DFT results

adsorbate-free TiN(100) paired with non-crystalline SiO₂ bearing 4.1 OH per square nanometre, initial uptake of (cyclopentadienyl)trimethoxohafnium with no inhibitor, gas-phase precursor at a pressure of 10 Pa by transition-state theory on optB88-vdW//r²SCAN+rVV10 (no better than guessing on published processes) (remark: r2SCAN+rVV10 missed its lab check on sticking probabilities; first steps on ideal surfaces, not a film's selectivity; one patch of a glass that a learned potential made; the slab has a lower form; this approach missed its lab check on selectivity; uptake on TiN(100) may be too high) → base-10 logarithm of the TiN(100)-to-SiO₂ uptake rate ratio at 150 °C 0.0, base-10 logarithm of the TiN(100)-to-SiO₂ uptake rate ratio at 250 °C 0.0, base-10 logarithm of the TiN(100)-to-SiO₂ uptake rate ratio at 350 °C 0.1